## Y3Bi2As (space group P-3m1)
r2SCAN+rVV10 results
interband ε2 (0.5 eV): 5.1
interband ε2 (0.75 eV): 5.3
interband ε2 (1 eV): 10
interband ε2 (1.25 eV): 13
interband ε2 (1.5 eV): 11
interband ε2 (2 eV): 13

## tetragonal HfNi₉Al₂ (space group P4/mmm)
r2SCAN results
volume: 11.5 Å³/atom

## zincblende manganese monotelluride
r2SCAN+rVV10 results
mean Bader basin volume (Mn): 17.1 Å³
mean Bader basin volume (Te): 44.6 Å³

## rhombohedral CaEuU₂O₈ (space group R-3m)
r2SCAN results
volume: 13.0 Å³/atom

## cubic Sr₂RuTaO₆ (space group Fm-3m)
HSE06 results
sizes of the largest moments within atomic spheres (Ru): 0.63 μB

## tetragonal zinc(II) fluoride (ZnF₂) (space group P4₂/nmc)
r2SCAN results
hole mass (in the ab plane): 2.0 m_e
hole mass (along c): 7.7 m_e

## hexagonal Ba₃Mn₂ZrO₉ (space group P6₃/mmc)
r2SCAN+U results
gap slope with pressure: 29.9 meV/GPa
computed gap slope with log volume: -4.32 eV
computed least direct gap slope with log volume: -4.32 eV
log moment slope with log volume: 0.43
hydrostatic bulk modulus: 144 GPa

## tetragonal Th₃Ga₂ (space group P4/mbm)
r2SCAN results
hydrostatic bulk modulus: 70.7 GPa

## Sc2Ni3Si (space group R-3m)
r2SCAN results
mean Bader basin volume (Sc): 10.5 Å³
mean Bader basin volume (Ni): 15.0 Å³
mean Bader basin volume (Si): 15.7 Å³

## Mn3GeO6 (space group R3)
r2SCAN+U results
volume: 10.4 Å³/atom

## hexagonal Mg₂In (space group P-62m)
r2SCAN results
electrons per atom (filled shells, In 5s): 1.6
band centre from the Fermi level (filled shells, In 5s): -5.75 eV
electrons per atom (filled shells, In 5p): 3.5
band centre from the Fermi level (filled shells, In 5p): -2.58 eV

## orthorhombic In₅As₃S₃ (space group Pmm2)
r2SCAN+rVV10 results
bulk over shear modulus: 2.50
longitudinal sound speed: 3.42 km/s
transverse sound speed: 1.75 km/s
mean sound speed: 1.96 km/s
Debye temperature: 192 K
minimum lattice thermal conductivity: 0.42 W/(m K)